| Compound | Symmetry | System | Theory | V/N [Å3/atom] |
|---|---|---|---|---|
| PtRhCo₈ | P4/m | biaxial ε_∥ = +3%, (001) plane | r2SCAN | 11.9 |
| NbAg7 | Fm-3m | - | WC | 17.0 |